r2SCAN+rVV10 run on β-ZrF₄(100) with one additional formula unit of ZrF₄, reaction Zr* + 4 F* + 3 H2(g) → ZrH3F(g) + 3 HF(g) at the added Zr atom (originally bonded to 6 F), surface unit cell of 1.54 nm² (remark: this method missed its lab check on which materials etch) finished: overall reaction energy per atom removed = 9.14 eV
HSE06-D3(BJ)//r2SCAN+rVV10 run on fluorinated m-HfO₂(-111) with 18.3 F/nm², reaction Hf* + 4 F* + H2O(g) → Hf vacancy + HfF3(OH)(g) + HF(g) at a top Hf atom (originally bonded to 6 F; already out on the surface, 6.3 Å from its lattice site), restructured surface, 1.31 nm² supercell (remark: r2SCAN+rVV10 missed its lab check on which materials etch; the surface has many rebuilt forms, and lower ones may exist; the surface is metastable, as it has a lower form) finished: overall reaction energy per atom removed = 2.91 eV